Calculated properties

α-cristobalite SiO2(101) with 4.9 single silanols per nm², reaction O-Si(SiCl3)Cl2* + H2O → O-SiCl2(OH)* + SiHCl3 (co-reactant's ligand exchange; following O-H* + Si2Cl6 → O-Si(SiCl3)Cl2* + HCl; the grafted Si is bonded to one O of the surface; SiCl3 = trichlorosilyl), 1.63 nm² cell
functional: r²SCAN+rVV10
remark: other bonds change too
newly formed Si–O bond distance in the final state: 1.62 Å